DFT results

r2SCAN+rVV10 predicts that In<sub>4</sub>ZnHgSe<sub>8</sub> (F-43m) has a rigidity modulus of 20 GPa and a Young's modulus of 55 GPa. r²SCAN predicts that AgF<sub>3</sub> (P6<sub>1</sub>22) has a rigidity modulus of 14 GPa and a Young's modulus of 38 GPa.